Formula, Space group, Functional, Remark, Calculated band gap [eV]
Y₅Ni₂Bi, I4/mcm, DFT (r2SCAN), -, 0.0
TlScSe₂, R3̄m, evGW0, -, 1.5
Tb₁₁CdAuGe₁₁O₄₂, P3̄m1, DFT (r2SCAN), 4f levels left out, 1.6
KGaTe2, C2/c, hybrid DFT (HSE06), -, 2.1
HgB2S2, P-3m1, hybrid DFT (HSE06), -, 0.0
BaCu₂O₄, C2/m, r2SCAN+U, -, 1.4
Be2(BO3)F, R32, GW (G₀W₀@r2SCAN), -, 10.1
BaWO₃F₂, Pbcm, DFT (r2SCAN), -, 4.3
K₈Bi₃Ta₅O₂₄, C2/m, hybrid DFT (HSE06), -, 3.1
MnV₅O₁₂, Pm, r2SCANh, -, 1.3
LiAlGe₂Si₅As₂, P3m1, hybrid DFT (HSE06), -, 0.3
As₂TeO₈, P2₁/c, hybrid DFT (HSE06), -, 3.3
KNa₄Ca₄(AsO₄)₄F, I4̄, hybrid DFT (HSE06), -, 5.7
Sc₁₅Ru₂₀In₄Ga, I4/m, DFT (r2SCAN), -, 0.0
Cs₆K₄Pd₃Pt₂C₁₀, Cm, hybrid DFT (HSE06), -, 2.2
InAl₄Bi₂Sb₃, R3m, HSE06+D3, -, 1.1